Computed values

## HgIrCu2 (#123)
optB88-vdW results
calculated VBM–CBM gap: 0.00 eV

## ordered Al0.25In0.75Se (#221)
PET-OMat-S (machine-learned potential) results
compression modulus: 62 GPa